Formula; Symmetry; Case; Method; Remark; Result
InAl7N8; No. 8; selenium substituting for nitrogen, alloy with ordered site occupancy, 2a crystallographic site with 4 adjacent aluminum atoms, 1.94 Å away on average; r2SCAN; this charge state isn't settled; "d_min(Se–Al), q = 0 2.32 angstrom; off-center displacement of Se (charge state 0) 0.14 angstrom"
Al8SbAs7; No. 216; selenium substituting for antimony, atomically ordered alloy; DD-RSH-CAM; -; "d_min(Se–Al), q = +1 2.53 angstrom; off-center displacement of Se (charge state +1) 0.01 angstrom"